Computed values

[DFT-r2SCAN] rhombohedral silver tin phosphide Ag4SnP10 (R3m): CIE L* = 69, a* = -3, yellowness (b*) = 1, CIELAB chroma = 3
[DFT-r2SCAN] Ti2VFe (P4/mmm): CIE L* = 79, a* = 2, yellowness (b*) = 1, CIELAB chroma = 3
[DFT-r2SCAN] rhombohedral Sc-Pd-Zn-Al compound Sc4PdZn2Al (R-3m): CIE L* = 75, a* = 2, yellowness (b*) = 4, CIELAB chroma = 4
[DFT-r2SCAN] tetragonal Ir-Pt-Al compound Ir4PtAl5 (P4/mmm): CIE L* = 74, a* = 3, yellowness (b*) = 7, CIELAB chroma = 8